Computed values

Si(100)(2×1) with 0.5 ML OH and 0.5 ML H paired on each dimer, with OH confined to one side of the row, Si atom (in Cl4Si2; bonded to 3 Cl and Si) of the adsorbed product of the step O-H* + O-Si(SiCl3)Cl2* → (O)2Si(SiCl3)Cl* + HCl (earlier: Si2Cl6 binds at O-H and loses Cl as HCl; SiCl3 = trichlorosilyl), adsorbate coverage of 0.85 per nm²
functional: r2SCAN on r2SCAN+rVV10 geometries
remark: the surface is metastable, as it has a lower form; the product may have lower forms
Si Bader charge (ground state): 2.06 e
final-state Bader charge of Si, including the core-hole charge: 1.35 e
change in adsorbate Bader electron population from the ground state to the core-hole state (overestimates electron transfer): 0.14

bare NiSi(010), in the setting Pnma, whose b is the shortest axis, surface Si atom (bonded to 4 Ni and Si, and to C of the adsorbate; 0.2 Å above the adsorbate-free surface's top heavy atom) beside intact adsorbed HCHO, coverage 0.89 per nm²
functional: r2SCAN on r2SCAN+rVV10 geometries
remark: the thin slab distorts; the surface is metastable, as it has a lower form
Si Bader charge (ground state): 0.85 e
final-state Bader charge of Si, including the core-hole charge: -0.11 e

4H-SiC, Ir replacing Si, 4H polytype, charge +1, on the Si site with 4 C at 1.88 to 1.89 Å, atom: Si with 4 C at 1.87 to 1.90 Å, 3.1 Å from the defect
functional: r2SCAN
net Bader charge on Si in the ground state: 2.73 e
defect-induced change in the Bader charge on silicon: -0.01 e

m-ZrO₂, Ta replacing Zr complexed with Si replacing Zr, charge +1, atom: Si with 4 O at 1.64 to 1.71 Å, part of the defect
functional: r2SCAN
net Bader charge on Si in the ground state: 3.16 e